First-principles data

hybrid DFT (HSE06) gives the (100) surface of Ti2BN in Cmcm (4.7 Å film) a vacuum work function of 3.67 eV.
r2SCAN+D3(BJ) gives a Zn3CuSr(100) slab in Cmcm (12.0 Å thick layer) a vacuum work function of 3.57 eV.
MS-B86bl gives a neutral Ni-on-Mg antisite in MgNiSi in P4/nmm (48-atom cell) an average DOS within approximately ±0.4 eV of the Fermi level of 0.531 states/eV per atom.
DFT (r2SCAN) predicts that Pb substituting for Ge in Sc4GeN3 in P63/mmc (1 in 6) has an average DOS within approximately ±0.4 eV of the Fermi level of 0.190 states/eV per atom.